crystal; symmetry; case; functional; remark; result
SnGeO₄; Cmmm, no. 65; +2.4% uniaxial strain along [010], other dimensions held; DFT-PBEsol; -; "E_strain 7.571 meV per atom; axial stress under uniaxial loading (tensile positive) 9.386 GPa"
ScInGaAlO₆; R3, no. 146; +3% biaxial strain in the (0001) plane, other dimensions held; DFT-PBE; doubtful; E_strain 25.73 meV per atom
HfO₂; Pca2₁, no. 29; +3% uniaxial strain along [100], other dimensions held; CHGNet 0.3.0+D3(BJ) (machine-learned potential); -; "E_strain 7.576 meV per atom; axial stress under uniaxial loading (tensile positive) 6.254 GPa"
KBaZrNbO₆; F4̄3m, no. 216; +1.6% biaxial strain in the (001) plane, other dimensions held; SevenNet-0 (machine-learned potential); -; "E_strain 8.635 meV per atom; ⟨σ_∥⟩ (tension positive) 5.760 GPa"
CoPd; P3m1, no. 156; +2% biaxial strain in the (11-20) plane, other dimensions held; MEAM (force field); -; "E_strain 15.42 meV per atom; ⟨σ_∥⟩ (tension positive) 8.903 GPa"
PtAgCuAl; Pmmm, no. 47; +1.2% uniaxial strain along [001]; PET-OMat-S (machine-learned potential); -; "E_strain 0.717 meV per atom; axial stress under uniaxial loading (tensile positive) 1.284 GPa"
wurtzite InAs; P63mc; +2% biaxial strain in the (0001) plane; SevenNet-0 (machine-learned potential); -; "E_strain 4.769 meV per atom; ⟨σ_∥⟩ (tension positive) 1.227 GPa"
alpha-MgSO₄; -; -0.75% uniaxial strain along [010]; PET-MAD-S 1.6 (machine-learned potential); -; "E_strain 0.231 meV per atom; axial stress under uniaxial loading (tensile positive) -0.900 GPa"
CsCl-type CuZr; -; +3% biaxial strain in the (111) plane, other dimensions held; EAM (force field); -; "E_strain 25.19 meV per atom; ⟨σ_∥⟩ (tension positive) 7.531 GPa"
TaNb₃P₄; C2, no. 5; +0.75% uniaxial strain along [100]; PET-OMAD-S (machine-learned potential); -; "E_strain 0.859 meV per atom; axial stress under uniaxial loading (tensile positive) 2.441 GPa"
HfMoP₂; Imm2, no. 44; -0.8% uniaxial strain along [001]; SevenNet-0 (machine-learned potential); doubtful: it relaxed to a cell whose proportions differ from the given one's by over 8%; "E_strain 0.421 meV per atom; axial stress under uniaxial loading (tensile positive) -1.009 GPa"
MgZn₃O₄; Cm, no. 8; -2.4% biaxial strain in the (100) plane; MACE-MPA-0 (machine-learned potential); -; "E_strain 9.838 meV per atom; ⟨σ_∥⟩ (tension positive) -5.448 GPa"
GaP; R-3m; -1% biaxial strain in the (11-20) plane; MACE-MPA-0+D3(BJ) (machine-learned potential); -; "E_strain 2.115 meV per atom; ⟨σ_∥⟩ (tension positive) -1.667 GPa"
Tl2CdGeTe4; I-42m; -2% uniaxial strain along [001]; DFT-PBEsol; -; "E_strain 1.851 meV per atom; axial stress under uniaxial loading (tensile positive) -0.944 GPa"
FeCo7; P-6m2; -0.8% biaxial strain in the (0001) plane; DFT-PBEsol; doubtful; E_strain 2.410 meV per atom
SrCu₂O₂; I4₁/amd, no. 141; +2% biaxial strain in the (110) plane; PBE+D4; -; "E_strain 4.807 meV per atom; ⟨σ_∥⟩ (tension positive) 2.541 GPa"